| Formula | Symmetry | Method | Magnetic moment [μ_B/atom] |
|---|---|---|---|
| MgCdSn<sub>2</sub>P<sub>4</sub> | I-4 | DFT-r2SCAN | 0.0 |
| Lu<sub>4</sub>Nb<sub>3</sub>VO<sub>16</sub> | C2 | DFT-r2SCAN | 0.0 |
| NaZrMnH6 | P3m1 | DFT-r2SCAN | 0.0 |
| alpha-K<sub>2</sub>ZnBr<sub>4</sub> | - | r2SCAN+rVV10 | 0.0 |